{"compound": "W(110) (clean surface)", "system": "surface W atom (bonded to 10 W, and to F of the adsorbate; 0.1 Å above the adsorbate-free surface's top heavy atom; one of 4 alike) beside reacted SiF4 (split into F3Si (on W) and F (on W)), adsorbate coverage of 0.88 per nm²", "method": "r2SCAN+rVV10", "remark": "other products may be lower", "shortest W–W bond [Å]": 2.72, "maximum W–W bond length [Å]": 3.18, "distance from surface W to the bonded F atom of the adsorbate [Å]": 2.38}